Simulation summary

Task: estimate the HSE06 result for Sb replacing As ($\mathrm{Sb_{As}}$) (site 4 of 6) in BaAs$_2$ (space group Pc) (substitution level 1/24).
Answer: ΔE$_{sub}$ 0.22 eV

Q: What does LDA give for a (100) slab of La$_5$SnTe$_4$ (space group I4/m) (10.2 Å thick film)?
A: The work function φ is 3.22 eV.